Simulation summary

Task: estimate the DD-PBE0 on HSE06 geometries result for the Co interstitial (Co_i) in alpha-Al2O3 (charge 0, spin 1/2, about C1 symmetry, nucleus: O with 4 Al at 1.82 to 2.22 Å and 1 Co at 1.97 Å, 1.97 Å from the atom with the most spin) (remark: this charge is never the stable one).
Answer: ¹⁷O isotropic hyperfine coupling constant 3.37 MHz, A_dip(¹⁷O) (A∥ = A_iso + 2A_dip) -4.49 MHz, ¹⁷O quadrupolar coupling constant CQ 0.93 MHz and integrated spin magnetization in the atom's Voronoi volume 0.002 electrons

Q: What does r2SCAN on HSE06 geometries give for an In atom occupying a Ga lattice site paired with a Ga-site vacancy (In_Ga–V_Ga) in monoclinic Ga2O3 (charge -1, spin 1, on the Ga site with 4 O at a mean 1.84 Å and the Ga site with 6 O at a mean 2.00 Å, about Cs symmetry, nucleus: O with 4 Ga at 1.87 to 2.09 Å, 2.74 Å from the atom with the most spin, mean of 2 alike) (remark: in a test radical the isotropic part was over 25% off the all-electron value)?
A: The ¹⁷O isotropic hyperfine coupling constant is -2.71 MHz and the A_dip(¹⁷O) (A∥ = A_iso + 2A_dip) is -2.91 MHz.

Task: estimate the DFT-HSE06 result for a F atom occupying an O lattice site paired with a Mg atom occupying a Hf lattice site (F_O–Mg_Hf) in m-HfO2 (charge 0, spin 1/2, on the O site with 3 Hf at a mean 2.08 Å, about C1 symmetry, nucleus: O with 3 Hf at 2.03 to 2.16 Å, 2.88 Å from the atom with the most spin) (remark: this charge is never the stable one).
Answer: ¹⁷O isotropic hyperfine coupling constant -4.80 MHz, A_dip(¹⁷O) (A∥ = A_iso + 2A_dip) -5.28 MHz, ¹⁷O quadrupolar coupling constant CQ -0.99 MHz, asymmetry parameter of the electric-field-gradient (EFG) tensor 0.60, integrated spin magnetization in the atom's Voronoi volume 0.029 electrons and integrated s spin density inside the atomic PAW sphere 0.001 electrons

Task: estimate the r2SCAN on HSE06 geometries result for Y on Zr's site in monoclinic ZrO2 (space group P21/c) (charge +1, spin 1, about C1 symmetry, nucleus: O with 3 Zr at 2.07 to 2.14 Å, 5.01 Å from the atom with the most spin) (remark: a lower, rearranged state exists; in a test radical the isotropic part was over 25% off the all-electron value).
Answer: ¹⁷O isotropic hyperfine coupling constant -3.65 MHz and A_dip(¹⁷O) (A∥ = A_iso + 2A_dip) -3.27 MHz

Q: What does r2SCAN on HSE06 geometries give for a Co atom occupying a Sn lattice site (Co_Sn) in cassiterite (SnO2) (charge 0, spin 1/2, about D2h symmetry, nucleus: O with 1 Co at 1.93 Å and 2 Sn at 2.08 to 2.09 Å, 1.93 Å from the atom with the most spin, mean of 4 alike) (remark: in a test radical the isotropic part was over 25% off the all-electron value)?
A: The ¹⁷O isotropic hyperfine coupling constant is -0.05 MHz and the A_dip(¹⁷O) (A∥ = A_iso + 2A_dip) is 5.48 MHz.

Q: What does DFT-HSE06 give for a Ge atom occupying a La lattice site paired with the O self-interstitial (Ge_La–O_i) in A-type La2O3 (charge +2, spin 1/2, about C1 symmetry, nucleus: O with 4 La at 2.35 to 2.41 Å and 1 O at 2.57 Å, 2.57 Å from the atom with the most spin)?
A: The ¹⁷O isotropic hyperfine coupling constant is -7.46 MHz, the A_dip(¹⁷O) (A∥ = A_iso + 2A_dip) is -7.07 MHz, the integrated spin magnetization in the atom's Voronoi volume is 0.040 electrons, the integrated s spin density inside the atomic PAW sphere is 0.001 electrons and the Np↑ − Np↓ in the atom's PAW sphere is 0.036 electrons.

Q: What does PBEsol on HSE06 geometries give for a S atom occupying an O lattice site (S_O) in MgO (charge +3, spin 1/2, about C1 symmetry, nucleus: O with 6 Mg at 2.07 to 2.14 Å, 5.51 Å from the atom with the most spin) (remark: this charge is never the stable one)?
A: The ¹⁷O isotropic hyperfine coupling constant is -1.19 MHz, the A_dip(¹⁷O) (A∥ = A_iso + 2A_dip) is -4.53 MHz, the ¹⁷O quadrupolar coupling constant CQ is -0.65 MHz and the integrated spin magnetization in the atom's Voronoi volume is 0.028 electrons.

Q: What does DD-PBE0 on HSE06 geometries give for an Al atom occupying a Si lattice site paired with an O-site vacancy (Al_Si–V_O) in zircon-type ZrSiO4 (charge 0, spin 1/2, about Cs symmetry, nucleus: O with 1 Si at 1.63 Å and 2 Zr at 2.07 to 2.28 Å, 5.51 Å from the atom with the most spin)?
A: The ¹⁷O isotropic hyperfine coupling constant is -11.0 MHz, the A_dip(¹⁷O) (A∥ = A_iso + 2A_dip) is -0.86 MHz, the ¹⁷O quadrupolar coupling constant CQ is -2.99 MHz and the integrated spin magnetization in the atom's Voronoi volume is 0.006 electrons.

Task: estimate the PBEsol on HSE06 geometries result for a N atom occupying an O lattice site paired with a Ti atom occupying a Hf lattice site (N_O–Ti_Hf) in zircon-type HfSiO4 (charge 0, spin 1/2, about Cs symmetry, nucleus: O with 1 Si at 1.63 Å and 2 Hf at 2.11 to 2.28 Å, 2.86 Å from the atom with the most spin, mean of 2 alike).
Answer: ¹⁷O isotropic hyperfine coupling constant -5.24 MHz, A_dip(¹⁷O) (A∥ = A_iso + 2A_dip) -3.98 MHz and integrated spin magnetization in the atom's Voronoi volume 0.024 electrons

Task: estimate the DFT-HSE06 result for a Sc atom occupying a Hf lattice site paired with a Ta atom occupying a Hf lattice site (Sc_Hf–Ta_Hf) in HfZrO4 (space group Pc, No. 7) (polar orthorhombic phase, Hf and Zr in alternate (001) planes, charge +1, spin 1/2, about C1 symmetry, nucleus: O with 1 Sc at 2.16 Å, 1 Hf at 2.25 Å and 1 Zr at 2.27 Å, with the most spin).
Answer: ¹⁷O isotropic hyperfine coupling constant -46.1 MHz, A_dip(¹⁷O) (A∥ = A_iso + 2A_dip) -121 MHz, ¹⁷O quadrupolar coupling constant CQ -13.9 MHz, asymmetry parameter of the electric-field-gradient (EFG) tensor 0.04, integrated spin magnetization in the atom's Voronoi volume 0.811 electrons and integrated s spin density inside the atomic PAW sphere 0.012 electrons

Task: estimate the r2SCAN on HSE06 geometries result for a F atom occupying an O lattice site paired with a F atom occupying an O lattice site (F_O–F_O) in alpha-quartz GeO2 (charge -1, spin 1/2, about C1 symmetry, nucleus: O with 2 Ge at 1.72 to 1.82 Å, 1.82 Å from the atom with the most spin, the lower in isotropic coupling's size of 2 such) (remark: this charge is never the stable one; in a test radical the isotropic part was over 25% off the all-electron value).
Answer: ¹⁷O isotropic hyperfine coupling constant -84.8 MHz and A_dip(¹⁷O) (A∥ = A_iso + 2A_dip) -8.66 MHz

Q: What does DFT-HSE06 give for an Al atom occupying a Si lattice site paired with a S atom occupying an O lattice site (Al_Si–S_O) in quartz (SiO2) (space group P3_221, No. 154) (charge 0, spin 1/2, about C1 symmetry, nucleus: O with 2 Si at 1.61 to 1.62 Å, 3.36 Å from the atom with the most spin)?
A: The ¹⁷O isotropic hyperfine coupling constant is -4.85 MHz, the A_dip(¹⁷O) (A∥ = A_iso + 2A_dip) is -1.47 MHz, the ¹⁷O quadrupolar coupling constant CQ is -5.33 MHz, the asymmetry parameter of the electric-field-gradient (EFG) tensor is 0.31, the integrated spin magnetization in the atom's Voronoi volume is 0.012 electrons and the integrated s spin density inside the atomic PAW sphere is 0.001 electrons.